Simulation summary

We ran r²SCAN-D4/SMD//B3LYP-D4 on the aqueous cleavage of the Si-N bond of SiF3-N(SiH3)2 (a cluster model of silicon nitride) by acid hydrolysis with H3O⁺ (3 further explicit waters, etchant at 1 mol/L, an alternative to the lowest path found, associative path) (remark: this method missed its lab check; ωB97M-V's Si-N barriers are far below those from measured etch rates) and found that its Gibbs free energy of activation ΔG‡ at 25 °C for the greatest climb from the reactants or any previously reached minimum is 60.7 kJ/mol.
When the wet-etch step in which liquid water breaks the Si-H bond of the silicon model cluster SiH(SiH3)2-H (competing direct path, no adduct formed, not the lowest path found, 4 extra explicit waters, pure water) is calculated with ωB97M-V/SMD//B3LYP-D4 (remark: this method missed its lab check), the Gibbs free energy of activation ΔG‡ at 25 °C for the greatest climb from the reactants or any previously reached minimum is 129.5 kJ/mol.
When the reaction of the silicon oxynitride model cluster Si(OSiH3)(NH2)2-NHSiH3 with aqueous F⁻ to break the Si–N bond (3 extra explicit H2O, [etchant] = 1 M, associative pathway) is calculated with ωB97M-V/C-PCM//B3LYP-D4 (remark: this method missed its lab check; ωB97M-V's Si-N barriers are far below those from measured etch rates), the Gibbs free energy of activation ΔG‡ at 25 °C for the greatest climb from the reactants or any previously reached minimum is 78.7 kJ/mol and the log10(k_Eyring/s⁻¹) per bond at 25 °C with 1 mol/L etchant is -1.0.
We ran r²SCAN-D4/SMD//B3LYP-D4 on Y–O bond cleavage in YF2(H2O)-OY(OH)2(H2O) (a cluster model of Y2O3) by H2O2 in aqueous solution with the reagent's O–O bond left intact (explicit solvation by 3 further H2O, 1 mol dm⁻³ etchant, mechanism in which the metal first coordinates the new ligand) (remark: this method missed its lab check; the metal has fewer neighbors than in many solids, so may react far more easily than its film; the metal may hold too few waters; ωB97M-V's barriers on metals are below measured ones; forms with a further bridge, which can be much lower, were left out) and found that its Gibbs free energy of activation ΔG‡ at 25 °C for the greatest climb from the reactants or any previously reached minimum is 34.1 kJ/mol and its log10(k_Eyring/s⁻¹) per bond at 25 °C with 1 mol/L etchant is 6.8.
When Si(OSiH3)2F–OSiH3 + H2O (aqueous Si–O cleavage assisted by H2SO4, SiO2 cluster model) (with 3 extra water molecules treated explicitly, 1 mol L⁻¹ preassembled etchant, via an associative pathway) is calculated with ωB97M-V/SMD//B3LYP-D4 (remark: this method missed its lab check), the Gibbs free energy of activation ΔG‡ at 25 °C for the greatest climb from the reactants or any previously reached minimum is 75.2 kJ/mol and the log₁₀(k_TST/s⁻¹) per bond (25 °C, [preassociated etchant] = 1 M) is -0.4.
When the aqueous cleavage of the Si-O bond of SiF3-OSO2OH (a cluster model of SiO2 in sulfuric acid) by F⁻ (3 extra explicit H2O, [etchant] = 1 M, associative pathway) is calculated with PBE0-D3(BJ)/SMD//B3LYP-D4 (remark: this method missed its lab check), the Gibbs free energy of activation ΔG‡ at 25 °C for the greatest climb from the reactants or any previously reached minimum is 23.1 kJ/mol and the log10(k_Eyring/s⁻¹) per bond at 25 °C with 1 mol/L etchant is 8.8.
When Si-O bond breaking by HF(aq) in SiO2 modeled as a Si(OSiH3)(OH)2-OSiH3 cluster (1 further explicit water, etchant at 1 mol/L, associative path) is calculated with ωB97M-V/SMD//B3LYP-D4 (remark: this method missed its lab check), the Gibbs free energy of activation ΔG‡ at 25 °C for the greatest climb from the reactants or any previously reached minimum is 77.7 kJ/mol, the log10(k_Eyring/s⁻¹) per bond at 25 °C with 1 mol/L etchant is -0.8 and the log10 of the bimolecular Eyring rate constant per bond (L mol⁻¹ s⁻¹, 25 °C, dilute limit) is -0.8.
We ran ωB97M-V/C-PCM//B3LYP-D4 on the aqueous-phase reaction of HF2⁻ with SiH2(OH)-SiH2OH (Si cluster model) that breaks the Si-Si bond (with 3 extra explicit water molecules and 1 M etchant, via an associative route other than the lowest route identified) (remark: this method missed its lab check) and found that its Gibbs free energy of activation ΔG‡ at 25 °C for the greatest climb from the reactants or any previously reached minimum is 68.4 kJ/mol.
When acidic Si–O hydrolysis (cluster: Si(OSiH3)2Cl-OSiH3, model for: SiO2, etchant: aq. H3O⁺) (3 extra explicit H2O, [etchant] = 1 M, associative pathway) is calculated with r²SCAN-D4/SMD//B3LYP-D4 (remark: this method missed its lab check; a lower path may exist; probably too high, as the hydronium must stay beside the bond), the Gibbs free energy of activation ΔG‡ at 25 °C for the greatest climb from the reactants or any previously reached minimum is 117.1 kJ/mol and the log10(k_Eyring/s⁻¹) per bond at 25 °C with 1 mol/L etchant is -7.7.
We ran r²SCAN-D4/SMD//B3LYP-D4 on the aqueous cleavage of the Si-N bond of SiF3-NHSiH3 (a cluster model of silicon nitride) by water (helped by acetic acid) (3 extra explicit H2O, [etchant] = 1 M, associative pathway) (remark: this method missed its lab check; ωB97M-V's Si-N barriers are far below those from measured etch rates) and found that its Gibbs free energy of activation ΔG‡ at 25 °C for the greatest climb from the reactants or any previously reached minimum is 25.3 kJ/mol and its log10(k_Eyring/s⁻¹) per bond at 25 °C with 1 mol/L etchant is 8.4.
We ran LC-ωPBE-D3(BJ)/SMD//B3LYP-D4 on Si-O bond breaking by aqueous F⁻ etchant in the Si(OH)3-OSn(OH)3 cluster model of Sn silicate (3 extra explicit H2O, [etchant] = 1 M, associative pathway) (remark: this method missed its lab check; the metal has fewer neighbors than in many solids, so may react far more easily than its film; the metal may hold too few waters; forms with a further bridge, which can be much lower, were left out) and found that its Gibbs free energy of activation ΔG‡ at 25 °C for the greatest climb from the reactants or any previously reached minimum is 60.1 kJ/mol and its log10(k_Eyring/s⁻¹) per bond at 25 °C with 1 mol/L etchant is 2.3.
We ran ωB97M-V/SMD//B3LYP-D4 on Ge(SiH3)(OH)2–SiH3 + H2O (aqueous Ge–Si cleavage assisted by NH3, SiGe cluster model) (3 added explicit waters, c(etchant) = 1 mol/L, direct no-adduct path instead of the lowest path located) (remark: this method missed its lab check; ωB97M-V's barriers for Ge and SiGe are far above those from measured etch rates) and found that its Gibbs free energy of activation ΔG‡ at 25 °C for the greatest climb from the reactants or any previously reached minimum is 111.4 kJ/mol.
We ran DLPNO-CCSD(T)/CBS//B3LYP-D4 plus ωB97M-V/SMD solvation on hydrolytic cleavage of the indium–arsenic bond of the InAs model compound In(OH)2(H2O)-AsH2 by H2O in an aqueous medium (hydrolysis in pure H₂O, 3 explicit waters in addition to the reactants) (remark: this method missed its lab check; the metal has fewer neighbors than in many solids, so may react far more easily than its film; the metal may hold too few waters; ωB97M-V's barriers on metals are below measured ones) and found that its Gibbs free energy of activation ΔG‡ at 25 °C for the greatest climb from the reactants or any previously reached minimum is 107.7 kJ/mol and its log₁₀(k_TST/s⁻¹) per bond (pure H₂O, 25 °C) is -6.1.
We ran PBE0-D3(BJ)/SMD//B3LYP-D4 on the aqueous oxidation of the Ge-Sn bond of Ge(OH)3-SnH3 (a cluster model of GeSn) by peracetic acid (3 further explicit waters, etchant at 1 mol/L, multistep oxidation) (remark: this method missed its lab check; B3LYP-D4 and ωB97M-V disagree, so the saddle may be misplaced) and found that its Gibbs free energy of activation ΔG‡ at 25 °C for the greatest climb from the reactants or any previously reached minimum is 97.6 kJ/mol and its log10(k_Eyring/s⁻¹) per bond at 25 °C with 1 mol/L etchant is -4.3.
When Si(CH3)(NH2)2–NHSiH3 + H2O (aqueous Si–N cleavage assisted by H3PO4, SiCN cluster model) (3 extra explicit H2O, [etchant] = 1 M, associative pathway) is calculated with ωB97M-V/C-PCM//B3LYP-D4 (remark: this method missed its lab check; probably overstates the barrier, as another protonated group would leave first; ωB97M-V's Si-N barriers are far below those from measured etch rates), the Gibbs free energy of activation ΔG‡ at 25 °C for the greatest climb from the reactants or any previously reached minimum is 46.5 kJ/mol and the log10(k_Eyring/s⁻¹) per bond at 25 °C with 1 mol/L etchant is 4.6.
We ran ωB97M-V/SMD//B3LYP-D4 on Si–O bond cleavage by aqueous HF2⁻ in the low-k organosilicate cluster model Si(CH3)(OH)2-OH (3 extra explicit H2O, [etchant] = 1 M, associative pathway) (remark: this method missed its lab check) and found that its Gibbs free energy of activation ΔG‡ at 25 °C for the greatest climb from the reactants or any previously reached minimum is 63.6 kJ/mol, its log10(k_Eyring/s⁻¹) per bond at 25 °C with 1 mol/L etchant is 1.7 and its log10 of the bimolecular Eyring rate constant per bond (L mol⁻¹ s⁻¹, 25 °C, dilute limit) is 1.7.
When the aqueous Si(OH)3-OSi(OH)3 + OH⁻ reaction (Si–O cleavage, SiO2 cluster model) (3 extra explicit H2O, [etchant] = 1 M, associative pathway) is calculated with DLPNO-CCSD(T)/CBS//B3LYP-D4 plus ωB97M-V/SMD solvation (remark: this method missed its lab check), the Gibbs free energy of activation ΔG‡ at 25 °C for the greatest climb from the reactants or any previously reached minimum is 46.2 kJ/mol and the log10(k_Eyring/s⁻¹) per bond at 25 °C with 1 mol/L etchant is 4.7.
We ran r²SCAN-D4/SMD//B3LYP-D4 on the cleavage by aqueous H3PO4 of the P–O bond in the PSG cluster model PO(OH)2-OSi(OH)3 (3 further explicit waters, etchant at 1 mol/L, an alternative to the lowest path found, dissociative path) (remark: this method missed its lab check; rough, as a constrained structure stands in for a saddle) and found that its Gibbs free energy of activation ΔG‡ at 25 °C for the greatest climb from the reactants or any previously reached minimum is 152.5 kJ/mol.
When the aqueous cleavage of the Ge-Ge bond of Ge(GeH3)(OH)2-GeH3 (a cluster model of germanium) by water (helped by ethylenediamine) (3 extra explicit H2O, [etchant] = 1 M, associative pathway) is calculated with LC-ωPBE-D3(BJ)/SMD//B3LYP-D4 (remark: this method missed its lab check; ωB97M-V's barriers for Ge and SiGe are far above those from measured etch rates), the Gibbs free energy of activation ΔG‡ at 25 °C for the greatest climb from the reactants or any previously reached minimum is 95.0 kJ/mol and the log10(k_Eyring/s⁻¹) per bond at 25 °C with 1 mol/L etchant is -3.9.
We ran LC-ωPBE-D3(BJ)/SMD//B3LYP-D4 on Si(OSiH3)2(OH)–OSiH3 + H2O (aqueous Si–O cleavage assisted by NH3, SiO2 cluster model) (3 extra explicit H2O, [etchant] = 1 M, associative pathway) (remark: this method missed its lab check) and found that its Gibbs free energy of activation ΔG‡ at 25 °C for the greatest climb from the reactants or any previously reached minimum is 59.0 kJ/mol and its log10(k_Eyring/s⁻¹) per bond at 25 °C with 1 mol/L etchant is 2.5.
When the reaction in which HF, acting with HCl, splits the Si–O bond of Si(CH3)(OH)2–OSiH3 (a cluster model of a low-dielectric-constant organosilicate) in water (with 3 extra water molecules treated explicitly, 1 mol L⁻¹ preassembled etchant, via an associative pathway) is calculated with LC-ωPBE-D3(BJ)/SMD//B3LYP-D4 (remark: this method missed its lab check), the Gibbs free energy of activation ΔG‡ at 25 °C for the greatest climb from the reactants or any previously reached minimum is 63.7 kJ/mol and the log₁₀(k_TST/s⁻¹) per bond (25 °C, [preassociated etchant] = 1 M) is 1.6.
When the aqueous cleavage of the Al-O bond of Al(OH)2(H2O)-OSi(OH)3 (a cluster model of a silicate of Al) by HF with H3O⁺ (3 further explicit waters, etchant at 1 mol/L, its parts already together, a path on which the metal first binds the new group) is calculated with ωB97M-V/C-PCM//B3LYP-D4 (remark: this method missed its lab check; the metal has fewer neighbors than in many solids, so may react far more easily than its film; the metal may hold too few waters; ωB97M-V's barriers on metals are below measured ones; forms with a further bridge, which can be much lower, were left out), the Gibbs free energy of activation ΔG‡ at 25 °C for the greatest climb from the reactants or any previously reached minimum is 91.1 kJ/mol and the log₁₀(k_TST/s⁻¹) per bond (25 °C, [preassociated etchant] = 1 M) is -3.2.
We ran r²SCAN-D4/SMD//B3LYP-D4 on acidic Ge–O hydrolysis (cluster: GeCl3-OGeH3, model for: GeO2, etchant: aq. H3O⁺) (3 extra explicit H2O, [etchant] = 1 M, associative pathway) (remark: this method missed its lab check) and found that its Gibbs free energy of activation ΔG‡ at 25 °C for the greatest climb from the reactants or any previously reached minimum is 63.5 kJ/mol and its log10(k_Eyring/s⁻¹) per bond at 25 °C with 1 mol/L etchant is 1.7.
We ran ωB97M-V/C-PCM//B3LYP-D4 on the aqueous cleavage of the Si-C bond of Si(OH)3-CH2SiH3 (a cluster model of SiC or SiCO) by OH⁻ (1 further explicit water, etchant at 1 mol/L, associative path) (remark: this method missed its lab check; with so few waters the separated reactants lie too high, so the etchant seems too reactive) and found that its Gibbs free energy of activation ΔG‡ at 25 °C for the greatest climb from the reactants or any previously reached minimum is 78.8 kJ/mol and its log10(k_Eyring/s⁻¹) per bond at 25 °C with 1 mol/L etchant is -1.0.
We ran ωB97M-V/C-PCM//B3LYP-D4 on the aqueous oxidation of the Si-Si bond of SiH3-SiH3 (a cluster model of silicon) by H2O2 with F⁻ (stepwise oxidation mechanism, with 3 additional explicit waters, etchant as a preformed complex at 1 M) (remark: this method missed its lab check) and found that its Gibbs free energy of activation ΔG‡ at 25 °C for the greatest climb from the reactants or any previously reached minimum is 96.8 kJ/mol and its log₁₀(k_TST/s⁻¹) per bond (25 °C, [preassociated etchant] = 1 M) is -4.2.
When the cleavage by aqueous HF of the Zr–N bond in a ZrF3-NHZr(OH)3 cluster modeling the oxidized surface of zirconium nitride (explicit solvation by 3 further H2O, 1 mol dm⁻³ etchant, mechanism in which the metal first coordinates the new ligand) is calculated with ωB97M-V/C-PCM//B3LYP-D4 (remark: this method missed its lab check; the metal has fewer neighbors than in many solids, so may react far more easily than its film; the metal may hold too few waters; ωB97M-V's barriers on metals are below measured ones; forms with a further bridge, which can be much lower, were left out), the Gibbs free energy of activation ΔG‡ at 25 °C for the greatest climb from the reactants or any previously reached minimum is 69.4 kJ/mol and the log10(k_Eyring/s⁻¹) per bond at 25 °C with 1 mol/L etchant is 0.6.
We ran DLPNO-CCSD(T)/CBS//B3LYP-D4 plus ωB97M-V/SMD solvation on the aqueous cleavage of the Si-Cl bond of Si(OH)3-Cl by F⁻ (3 further explicit waters, etchant at 1 mol/L, an alternative to the lowest path found, direct path with no adduct) (remark: this method missed its lab check) and found that its Gibbs free energy of activation ΔG‡ at 25 °C for the greatest climb from the reactants or any previously reached minimum is 33.9 kJ/mol.
When the wet-etch step in which aqueous F⁻ breaks the Si-O bond of SiH2(OH)-OSiH3 (a cluster representing HSQ) (3 extra explicit H2O, [etchant] = 1 M, associative pathway) is calculated with LC-ωPBE-D3(BJ)/SMD//B3LYP-D4 (remark: this method missed its lab check; rough, as its top isn't a saddle), the Gibbs free energy of activation ΔG‡ at 25 °C for the greatest climb from the reactants or any previously reached minimum is 70.2 kJ/mol and the log10(k_Eyring/s⁻¹) per bond at 25 °C with 1 mol/L etchant is 0.5.
When the aqueous-phase reaction of H2O with GeH(GeH3)F-GeH3 (Ge cluster model) that breaks the Ge-Ge bond (associative route in pure H₂O, 3 explicit waters in addition to the reactants) is calculated with ωB97M-V/C-PCM//B3LYP-D4 (remark: this method missed its lab check; ωB97M-V's barriers for Ge and SiGe are far above those from measured etch rates), the Gibbs free energy of activation ΔG‡ at 25 °C for the greatest climb from the reactants or any previously reached minimum is 152.8 kJ/mol and the log₁₀(k_TST/s⁻¹) per bond (pure H₂O, 25 °C) is -14.0.
We ran ωB97M-V/SMD//B3LYP-D4 on the aqueous-phase reaction of HF2⁻ with Ge(OH)3-GeH3 (Ge cluster model) that breaks the Ge-Ge bond (3 extra explicit H2O, [etchant] = 1 M, associative pathway) (remark: this method missed its lab check; ωB97M-V's barriers for Ge and SiGe are far above those from measured etch rates) and found that its Gibbs free energy of activation ΔG‡ at 25 °C for the greatest climb from the reactants or any previously reached minimum is 135.5 kJ/mol, its log10(k_Eyring/s⁻¹) per bond at 25 °C with 1 mol/L etchant is -10.9 and its log10 of the bimolecular Eyring rate constant per bond (L mol⁻¹ s⁻¹, 25 °C, dilute limit) is -10.9.
We ran LC-ωPBE-D3(BJ)/SMD//B3LYP-D4 on B–O bond cleavage in B(OH)2-OSi(OH)3 (a borosilicate glass cluster model) by HCl in aqueous solution (with 3 extra water molecules treated explicitly, 1 mol L⁻¹ preassembled etchant, via an associative pathway) (remark: this method missed its lab check) and found that its Gibbs free energy of activation ΔG‡ at 25 °C for the greatest climb from the reactants or any previously reached minimum is 93.2 kJ/mol and its log₁₀(k_TST/s⁻¹) per bond (25 °C, [preassociated etchant] = 1 M) is -3.5.
When the aqueous cleavage of the Si-Si bond of Si(SiH3)(SnH3)(OH)-SiH3 (a cluster model of SiGeSn) by OH⁻ (3 further explicit waters, etchant at 1 mol/L, associative path) is calculated with ωB97M-V/C-PCM//B3LYP-D4 (remark: this method missed its lab check), the Gibbs free energy of activation ΔG‡ at 25 °C for the greatest climb from the reactants or any previously reached minimum is 50.4 kJ/mol and the log10(k_Eyring/s⁻¹) per bond at 25 °C with 1 mol/L etchant is 4.0.